Computed values

crystal, symmetry, method, net magnetic moment μ [Bohr magnetons per atom]
VFeCaO4, Pnma, r²SCAN+U, 0.43
tetragonal BiCoO3, P4mm, r2SCAN, 0.00